Calculated properties

Crystal	Case	Method	Remark	Result
dissociation of adsorbed SiH$_{2}$ into adsorbed SiH and H on Ru(10-15)	-	r²SCAN+rVV10//rev-vdW-DF2	not checked against measurements	reaction energy with each species adsorbed separately -1.08 eV
bond-breaking step that turns adsorbed CH$_{3}$N(CH$_{2}$)CH$_{2}$ into adsorbed CH$_{3}$N(CH)CH$_{2}$ plus hydrogen adatom on Al/Ir-terminated IrAl(110)	-	rev-vdW-DF2	not checked against measurements	reaction energy with each species adsorbed separately -0.20 eV
amorphous Al$_{2}$O$_{3}$ surface with an OH density of 7.2 nm⁻²	reaction O-H* + AlMe2(OiPr) → O-AlMe2* + iPrOH (AlMe2(OiPr) = isopropoxodimethylaluminium) at a full inhibitor layer of acetylacetone (enol) (bound by Hacac + OH* → C5H7O2* + H2O; 3.6 per nm²), less one molecule per cell,, 1.11 nm² periodic slab model	optB88-vdW//r²SCAN+rVV10	not checked against measurements; one patch of a glass that a learned potential made; the slab has a lower form	reaction energy including product desorption, relative to the separated reactants -0.92 eV
formation of MoO$_{2}$Cl$_{2}$* and H* from MoO(OH)Cl$_{2}$* on the Mo/N-terminated β-Mo$_{2}$N(001) slab	-	optB88-vdW//rev-vdW-DF2	this method puts whole depositions too far uphill	reaction energy with each species adsorbed separately -0.58 eV
amorphous SiO$_{2}$ surface with an OH density of 4.1 nm⁻²	reaction O-H* + Hf(NMe2)4 → O-Hf(NMe2)3* + HNMe2 (Hf(NMe2)4 = tetrakis(dimethylamido)hafnium) at a full inhibitor layer of bis(dimethylamino)dimethylsilane (bound by SiMe2(NMe2)2 + H* → SiC4H12N* + C2H7N; 2.1 per nm²), less one molecule per cell,, 1.45 nm² periodic slab model	ωB97M-V//r²SCAN+rVV10	not checked against measurements; one patch of a glass that a learned potential made; the reference layer relaxed to a lower form; the slab has a lower form	ΔE$_{r}$ for forming the adsorbed products from the non-interacting reactants -2.17 eV; reaction energy including product desorption, relative to the separated reactants -1.43 eV
reaction Al(hfac)Cl* → Al(hfac)* + Cl* on Al-terminated θ-CuAl2(001)	hfac: hexafluoroacetylacetonate	rev-vdW-DF2	this method puts whole depositions too far uphill	reaction energy with each species adsorbed separately 0.71 eV
MoBr* → Mo* + Br* on Si-terminated Mo$_{5}$Si$_{3}$(110)	-	r²SCAN+rVV10//rev-vdW-DF2	this method puts whole depositions too far uphill	reaction energy with each species adsorbed separately 0.58 eV
reaction Ir(hfac)* → Ir* + hfac* on Ir(111)	hfac: hexafluoroacetylacetonate	optB88-vdW//rev-vdW-DF2	this method puts whole depositions too far uphill	reaction energy with each species adsorbed separately 0.54 eV
(2×1)-reconstructed Si(100) carrying one Cl on every dimer atom	etch step (*Ge)SiCl3 + HCl(g) → *GeH + SiCl4(g) (HCl breaking the last Si-Ge back bond; once the site has reacted with 2 Cl2; Ge in place of two of the site's Si neighbours), in-plane supercell area: 1.18 nm2	r²SCAN+rVV10	not checked against measurements; includes the strain of a crowded layer; other bonds change too	reaction energy at infinite separation of both reactants and products -2.71 eV; energy of the adsorbed product state with respect to the separated reactants -3.06 eV; E$_{des}$(product) 0.35 eV
bare tungsten(110)	reaction HfCp2Me2 → Hf(C5H5)2Me* + Me* (HfCp2Me2 = bis(cyclopentadienyl)dimethylhafnium) at a full inhibitor layer of ethanol (bound by EtOH → C2H5O* + ½ H2; 6.7 per nm²), 1.48 nm² periodic slab model	rev-vdW-DF2//r²SCAN+rVV10	not checked against measurements; a product has no bond to the surface, and might desorb; the inhibitors move aside, over an unknown barrier	ΔE$_{r}$ for forming the adsorbed products from the non-interacting reactants 1.13 eV
threefold-coordinated (sp²) amorphous BN	reaction B-N + NH3 → B-NH2 + H-N of one molecule with one B-N bond, 3-bond average, typical sites	PBE0-D3(BJ) on r²SCAN+rVV10 geometries	the same calculation in r2SCAN+rVV10 missed its lab check on reaction energies; the glass is a bond-switching model; at some sites the attacked bond doesn't fully break	net reaction energy E$_{rxn}$ (reference: molecule in vacuum and empty glass matrix, negative values favorable) -0.10 eV
the reaction ScCl3* + AlH2* → AlH2Cl* + ScCl2* on Al/Sc-terminated Al3Sc(111)	-	optB88-vdW//rev-vdW-DF2	this method puts whole depositions too far uphill	reaction energy with each species adsorbed separately 1.01 eV
reaction H2O* + O* → 2 OH* on Si-terminated tetragonal WSi2(112)	-	rev-vdW-DF2	not checked against measurements; the surface itself rearranges	reaction energy with each species adsorbed separately -1.39 eV
NH$_{2}$/NH-terminated a-Si$_{3}$N$_{4}$ (4.3 NH$_{2}$ nm⁻², 4.3 NH nm⁻²)	etch step (*N)2SiF2 + H2O(g) → (*N)SiF2(OH) + *NH (H2O breaking the Si-N back bond; once the site has reacted with 1 HF), at the silicon atom that originally has 1.59 and 1.61 Å Si-F bonds and 1.73 and 1.75 Å Si-N bonds, losing the 1.73 Å bond, 1.16 nm² per cell	HSE06-D3(BJ)//r²SCAN+rVV10	not checked against measurements; its edge-sharing tetrahedra may be unusually reactive; one patch of a glass that a learned potential made; one site of one small amorphous model; the surface is metastable, as it has a lower form	reaction energy from separated reactants to product 0.71 eV
CHNH$_{2}$* → NH$_{2}$* + CH* on the Si-terminated HfSi(210) surface (b < c < a)	-	rev-vdW-DF2	not checked against measurements	reaction energy with each species adsorbed separately -0.30 eV
native oxide of tungsten, modeled as amorphous WO$_{3}$ with 4.1 OH per nm²	reaction O-H* + MoO2Cl2 → O-MoO2Cl* + HCl, 1.46 nm² periodic slab model	HSE06-D3(BJ)//r²SCAN+rVV10	not checked against measurements; one patch of a glass that a learned potential made; other bonds change too	ΔE$_{r}$ for forming the adsorbed products from the non-interacting reactants -0.53 eV; reaction energy including product desorption, relative to the separated reactants -0.15 eV; energy of desorption of the volatile product 0.39 eV
dissociation of adsorbed CH$_{3}$CCC(CH$_{3}$)O into adsorbed CH$_{3}$CCCCH$_{3}$ and O on Mo(110)	-	RPBE//rev-vdW-DF2	not checked against measurements	reaction energy with each species adsorbed separately -1.36 eV
the reaction Hf(N(CH3)2)(NH3)* → Hf(HN(CH3)2)(NH2)* on Hf/N-terminated HfN(100)	-	RPBE//rev-vdW-DF2	this method puts whole depositions too far uphill; the program warned about an electronic state	reaction energy with each species adsorbed separately -0.35 eV
bare platinum(111)	reaction Ru(dmbd)(CO)3 → Ru(dmbd)(CO)2* + CO* (Ru(dmbd)(CO)3 = tricarbonyl(2,3-dimethylbutadiene)ruthenium), 1.07 nm² periodic slab model	optB88-vdW//r²SCAN+rVV10	not checked against measurements; its electronic state is in doubt	energy of the adsorbed products relative to the separated reactants, with surface annealing -3.55 eV
the reaction Ni(CH3CH(CH3)NC(CH3)NC(CH3)CH3)* → Ni* + CH3CH(CH3)NC(CH3)NC(CH3)CH3* on Al/Ni-terminated NiAl(110)	-	rev-vdW-DF2	this method puts whole depositions too far uphill	reaction energy with each species adsorbed separately 0.27 eV
bare p(2×2)-reconstructed Ge(100) surface (buckled dimers)	etch step F2(g) → 2 F (each on 1 Ge) (F2 breaking its F-F bond), lateral cell size: 1.28 nm²	r²SCAN+rVV10	not checked against measurements	reaction energy from separated reactants to product -7.59 eV
elementary step H* + Ti(CH3CH(CH2)CH3)I3* → CH3CH(CH3)CH3* + TiI3* on Al3Ti(110) (Al termination)	-	optB88-vdW//rev-vdW-DF2	this method puts whole depositions too far uphill	reaction energy with each species adsorbed separately -0.63 eV
pristine C54-TiSi$_{2}$(001)	reaction BuPO3H2 → C4H10O3P* + H* (by C-H scission; BuPO3H2 = butylphosphonic acid), 1.57 nm² periodic slab model	r²SCAN+rVV10	not checked against measurements; other bonds change too; the slab has a lower form	ΔE$_{r}$ for forming the adsorbed products from the non-interacting reactants -1.43 eV
amorphous HfO$_{2}$ surface with an OH density of 6.7 nm⁻²	reaction [C6H5N]H* + Hf(OtBu)4 → [C6H5N]Hf(OtBu)3* + tBuOH (Hf(OtBu)4 = tetrakis(tert-butoxo)hafnium) at a full inhibitor layer of aniline (bound by aniline + OH* → C6H6N* + H2O; 4.2 per nm²), 1.19 nm² periodic slab model	r²SCAN+rVV10	not checked against measurements; one patch of a glass that a learned potential made	reaction energy including product desorption, relative to the separated reactants 2.23 eV